Simulation summary

According to PET-OMAD-S (machine-learned potential), MgS3Te3Zn5 (P3m1, trigonal) has an elastic constant C44 of 18.71 GPa, a Poisson's ratio (Hill average) of 0.315, a longitudinal speed of sound in a polycrystal of 4.254 km/s, a transverse speed of sound in a polycrystal of 2.211 km/s and an elastic Debye temperature of 255.0 K.
According to PET-OMAD-S+D3(BJ) (machine-learned potential), Ag2CaS2 (P-3m1, trigonal) has an elastic constant C44 of 36.50 GPa, a Poisson's ratio (Hill average) of 0.323, a longitudinal speed of sound in a polycrystal of 4.584 km/s, a transverse speed of sound in a polycrystal of 2.344 km/s and an elastic Debye temperature of 293.4 K.
At the DFT (LDA) level, Cd3HgSeTe3 (R3m, rhombohedral) shows an elastic constant C44 of 12.97 GPa, a Poisson's ratio (Hill average) of 0.356, a longitudinal speed of sound in a polycrystal of 3.227 km/s, a transverse speed of sound in a polycrystal of 1.524 km/s and an elastic Debye temperature of 160.7 K.
At the PET-OMat-S (machine-learned potential) level, CdLiSb (P63mc, hexagonal) shows an elastic constant C44 of 11.84 GPa, a Poisson's ratio (Hill average) of 0.272, a longitudinal speed of sound in a polycrystal of 2.949 km/s, a transverse speed of sound in a polycrystal of 1.651 km/s and an elastic Debye temperature of 186.7 K.
According to SevenNet-l3i5 (machine-learned potential), Ba3La4O9 (R32) has an elastic constant C44 of 24.12 GPa, a Poisson's ratio (Hill average) of 0.332, a longitudinal speed of sound in a polycrystal of 4.747 km/s, a transverse speed of sound in a polycrystal of 2.383 km/s and an elastic Debye temperature of 292.5 K.
At the SevenNet-0 (machine-learned potential) level, CN5NbTi5 (P3m1, trigonal) shows an elastic constant C44 of 177.7 GPa, a Poisson's ratio (Hill average) of 0.302, a longitudinal speed of sound in a polycrystal of 8.857 km/s, a transverse speed of sound in a polycrystal of 4.719 km/s and an elastic Debye temperature of 730.0 K.
At the MACE-MPA-0 (machine-learned potential) level, WVRh6 (P-6m2) shows an elastic constant C44 of 105.8 GPa, a Poisson's ratio (Hill average) of 0.301, a longitudinal speed of sound in a polycrystal of 6.147 km/s, a transverse speed of sound in a polycrystal of 3.283 km/s and an elastic Debye temperature of 451.5 K.
At the PET-OMat-S (machine-learned potential) level, IrNiSi4 (P4/mmm, tetragonal) shows an elastic constant C44 of 50.47 GPa, a Poisson's ratio (Hill average) of 0.382, a longitudinal speed of sound in a polycrystal of 5.569 km/s, a transverse speed of sound in a polycrystal of 2.436 km/s and an elastic Debye temperature of 336.3 K.
According to MACE-MPA-0 (machine-learned potential), AlAs7In3Tl3 (R3m, rhombohedral) has an elastic constant C44 of 12.81 GPa, a Poisson's ratio (Hill average) of 0.352, a longitudinal speed of sound in a polycrystal of 3.410 km/s, a transverse speed of sound in a polycrystal of 1.630 km/s and an elastic Debye temperature of 176.8 K.
According to HISS, MgLa2Zn (Fm-3m) has an elastic constant C44 of 36.82 GPa, a Poisson's ratio (Hill average) of 0.257, a longitudinal speed of sound in a polycrystal of 3.706 km/s, a transverse speed of sound in a polycrystal of 2.119 km/s and an elastic Debye temperature of 227.6 K.
At the PET-OMat-S (machine-learned potential) level, TaCu2 (P63/mmc) shows an elastic constant C44 of 33.37 GPa and a Poisson's ratio (Hill average) of 0.427.
At the PET-OMat-S (machine-learned potential) level, AgCu (P-3m1, trigonal) shows an elastic constant C44 of 27.40 GPa, a Poisson's ratio (Hill average) of 0.372, a longitudinal speed of sound in a polycrystal of 3.946 km/s, a transverse speed of sound in a polycrystal of 1.782 km/s and an elastic Debye temperature of 242.5 K.
According to PET-OMAD-S (machine-learned potential), Mg2Pd3Sn (P-3m1, trigonal) has an elastic constant C44 of 30.48 GPa, a Poisson's ratio (Hill average) of 0.353, a longitudinal speed of sound in a polycrystal of 4.361 km/s, a transverse speed of sound in a polycrystal of 2.076 km/s and an elastic Debye temperature of 275.2 K.
At the PET-OMat-S (machine-learned potential) level, Cd2Hg2SeTe3 (P3m1, trigonal) shows an elastic constant C44 of 11.34 GPa, a Poisson's ratio (Hill average) of 0.332, a longitudinal speed of sound in a polycrystal of 2.853 km/s, a transverse speed of sound in a polycrystal of 1.430 km/s and an elastic Debye temperature of 145.8 K.
At the MACE-MPA-0 (machine-learned potential) level, AgInSc6Zn4 (I4/mmm, tetragonal) shows an elastic constant C44 of 61.75 GPa, a Poisson's ratio (Hill average) of 0.256, a longitudinal speed of sound in a polycrystal of 4.628 km/s, a transverse speed of sound in a polycrystal of 2.652 km/s and an elastic Debye temperature of 324.8 K.
According to SevenNet-0 (machine-learned potential), GePd6Si2 (P-62m, hexagonal) (remark: doubtful: it relaxed to a cell whose proportions differ from the given one's by over 8%) has an elastic constant C44 of 34.39 GPa, a Poisson's ratio (Hill average) of 0.436, a longitudinal speed of sound in a polycrystal of 4.426 km/s, a transverse speed of sound in a polycrystal of 1.491 km/s and an elastic Debye temperature of 204.9 K.